Calculated properties

crystal & case & functional & remark & charge state stable throughout the band gap of Si0.75Ge0.25 [e] \\
\hline
Si dangling bond (backed by three Si) with added F near the interface of SiO2 on Si0.75Ge0.25(001) strained to Si & 0.8 Å into the Si0.75Ge0.25 from interface 2 & HSE & one site in one model; shallow levels aren't counted; a lower structure may be missing & 0.00 \\